DFT results

SiGe₃ (P-6m2) (-1% uniaxial strain along [1-100]) was studied in DFT (PBEsol), where its lowest ω_opt(Γ) (< 0 if imaginary) equals 49.21 cm^-1.

Within PET-OMat-S (machine-learned potential), RbZn₂Al₂ (I4/mmm) (remark: doubtful: it relaxed to a cell whose proportions differ from the given one's by over 8%) is found to have a lowest ω_opt(Γ) (< 0 if imaginary) of 37.51 cm^-1.

Within DFT (r2SCAN), Cs₂AgAlCl₆ (Fm-3m) is found to have a lowest ω_opt(Γ) (< 0 if imaginary) of 56.42 cm^-1.

Within DFT (PBEsol), a sheet of In2SeS (+1% uniaxial strain in its plane, at right angles to a shortest lattice vector) is found to have a lowest ω_opt(Γ) (< 0 if imaginary) of 38.69 cm^-1.

Within GFN1-xTB (tight binding), 2H graphite (carbon) (-1.6% biaxial strain in the (0001) plane) is found to have a lowest ω_opt(Γ) (< 0 if imaginary) of 20.90 cm^-1.

Within SevenNet-l3i5 (machine-learned potential), TaNbSb₂ (Imm2) (remark: doubtful: it relaxed to a cell whose proportions differ from the given one's by over 8%) is found to have a lowest ω_opt(Γ) (< 0 if imaginary) of 84.70 cm^-1.

delafossite copper indium oxide (+1% biaxial strain in the (10-10) plane, other dimensions held) was studied in DFT (PBEsol), where its lowest ω_opt(Γ) (< 0 if imaginary) equals 124.7 cm^-1.

Within DFT (PBE), a 2D slab of MoReS₄ (+1.6% biaxial strain in its plane) is found to have a lowest ω_opt(Γ) (< 0 if imaginary) of 120.1 cm^-1.

Within PBE+D3(BJ), cubic boron monophosphide (-2% uniaxial strain along [110]) is found to have a lowest ω_opt(Γ) (< 0 if imaginary) of 837.1 cm^-1.

Within PET-OMat-S (machine-learned potential), In₃PSb₂ (P3m1) is found to have a lowest ω_opt(Γ) (< 0 if imaginary) of 27.13 cm^-1.

cobalt sulfoantimonide (CoSbS) (P2₁3) (-1.6% biaxial strain in the (001) plane) was studied in MACE-MPA-0+D3(BJ) (machine-learned potential), where its lowest ω_opt(Γ) (< 0 if imaginary) equals 120.6 cm^-1.

Within DFT (PBEsol), HfTiN₂ (P4/mmm) is found to have a lowest ω_opt(Γ) (< 0 if imaginary) of 208.0 cm^-1.